Calculated properties

| formula | symmetry | case | functional | formation energy [eV] |
|---|---|---|---|---|
| MgZnSiO4 | Pmc21 | V_Si^{×} center, 28-atom supercell, referenced to the pure elements | PET-OMat-S+D3(BJ) (machine-learned potential) | 13.0 |